DFT results

r²SCAN+rVV10 predicts that GaI (Cmcm) has a lowest optical vibration at Γ of 15 cm⁻¹, a highest vibration at Γ, with the longitudinal shift of 130 cm⁻¹ and a mean frequency of the polar vibrations of 30 cm⁻¹.

r²SCAN+rVV10 gives Pb$_2$CdO$_2$Cl$_2$ (C2/m) a lowest optical vibration at Γ of 59 cm⁻¹, a highest vibration at Γ, with the longitudinal shift of 522 cm⁻¹ and a least principal static permittivity of 9.28.

r²SCAN+rVV10 gives TlPt$_2$Se$_3$ (thallium platinum selenide) (R$\bar{3}$m) a lowest optical vibration at Γ of 47 cm⁻¹ and a highest vibration at Γ, with the longitudinal shift of 228 cm⁻¹.

r²SCAN+rVV10 predicts that SrSb$_2$S$_4$ (R$\bar{3}$m) has a lowest optical vibration at Γ of 30 cm⁻¹, a highest vibration at Γ, with the longitudinal shift of 298 cm⁻¹ and a mean frequency of the polar vibrations of 57 cm⁻¹.

r²SCAN+rVV10 predicts that OsSbP (Pmn21) has a lowest optical vibration at Γ of 105 cm⁻¹, a highest vibration at Γ, with the longitudinal shift of 469 cm⁻¹ and a mean frequency of the polar vibrations of 168 cm⁻¹.

r²SCAN+rVV10 predicts that BiHg$_4$Se$_2$Cl$_5$ (P2$_1$/c) has a lowest optical vibration at Γ of 20 cm⁻¹ and a highest vibration at Γ, with the longitudinal shift of 297 cm⁻¹.

r²SCAN+D4 gives TiO$_2$ (titanium oxide) (Pmmn) a lowest optical vibration at Γ of 102 cm⁻¹, a highest vibration at Γ, with the longitudinal shift of 923 cm⁻¹ and a least principal static permittivity of 6.13.

r²SCAN+rVV10 gives Ba(SeCN)2 (C2/c) a lowest optical vibration at Γ of -16 cm⁻¹ and a highest vibration at Γ, with the longitudinal shift of 2117 cm⁻¹.

r²SCAN+rVV10 gives ZnAl$_2$SiP$_4$ (P222$_1$) a lowest optical vibration at Γ of 100 cm⁻¹ and a highest vibration at Γ, with the longitudinal shift of 517 cm⁻¹.

r²SCAN+rVV10 predicts that LiC2H (P21/m) has a lowest optical vibration at Γ of -101 cm⁻¹ and a highest vibration at Γ, with the longitudinal shift of 3392 cm⁻¹.

r²SCAN+rVV10 gives Sr$_3$As$_{11}$P$_3$ (P2$_1$) a lowest optical vibration at Γ of 31 cm⁻¹ and a highest vibration at Γ, with the longitudinal shift of 359 cm⁻¹.

r²SCAN+rVV10 predicts that LiGeBr$_3$ (Pnma) has a lowest optical vibration at Γ of 42 cm⁻¹, a highest vibration at Γ, with the longitudinal shift of 278 cm⁻¹ and a mean frequency of the polar vibrations of 94 cm⁻¹.

r²SCAN+rVV10 gives ScOBr (Pmmn) a lowest optical vibration at Γ of 48 cm⁻¹, a highest vibration at Γ, with the longitudinal shift of 640 cm⁻¹ and a least principal static permittivity of 4.92.

r²SCAN+rVV10 gives MgGa$_2$Te$_4$ (magnesium gallium telluride) (I$\bar{4}$) a lowest optical vibration at Γ of 59 cm⁻¹, a highest vibration at Γ, with the longitudinal shift of 272 cm⁻¹ and a polar coupling factor 1/ε∞ − 1/ε0 of 0.0317.

r²SCAN+rVV10 gives defect chalcopyrite HgGa$_2$Se$_4$ a lowest optical vibration at Γ of 49 cm⁻¹ and a highest vibration at Γ, with the longitudinal shift of 274 cm⁻¹.

r²SCAN+rVV10 gives CaCN2 (R-3m) a lowest optical vibration at Γ of 253 cm⁻¹ and a highest vibration at Γ, with the longitudinal shift of 2224 cm⁻¹.

r²SCAN+rVV10 predicts that Sr(ClO$_3$)$_2$ (Fdd2) has a lowest optical vibration at Γ of -24 cm⁻¹ and a highest vibration at Γ, with the longitudinal shift of 1088 cm⁻¹.

r²SCAN+rVV10 predicts that IrI2Cl (C2/m) has a lowest optical vibration at Γ of 56 cm⁻¹ and a highest vibration at Γ, with the longitudinal shift of 289 cm⁻¹.

r²SCAN+rVV10 gives CaThP$_2$ (calcium thorium phosphide) (R$\bar{3}$m) a lowest optical vibration at Γ of 126 cm⁻¹ and a highest vibration at Γ, with the longitudinal shift of 320 cm⁻¹.

r²SCAN+rVV10 predicts that HgCd2S3 (P3m1) has a lowest optical vibration at Γ of -10 cm⁻¹ and a highest vibration at Γ, with the longitudinal shift of 417 cm⁻¹.

r²SCAN+D4 gives Lu2(CN2)Cl4 (C2/m) a lowest optical vibration at Γ of 36 cm⁻¹ and a highest vibration at Γ, with the longitudinal shift of 2187 cm⁻¹.

r2SCAN gives Ba2HfZrO6 (P4/mmm) a lowest optical vibration at Γ of 84 cm⁻¹ and a highest vibration at Γ, with the longitudinal shift of 777 cm⁻¹.

r2SCAN gives Ba2PdCd (Amm2) a lowest optical vibration at Γ of 43 cm⁻¹ and a highest vibration at Γ, without the longitudinal shift of 121 cm⁻¹.

r²SCAN+rVV10 predicts that Be(BF$_4$)F (I2$_1$2$_1$2$_1$) has a lowest optical vibration at Γ of -23 cm⁻¹ and a highest vibration at Γ, with the longitudinal shift of 1366 cm⁻¹.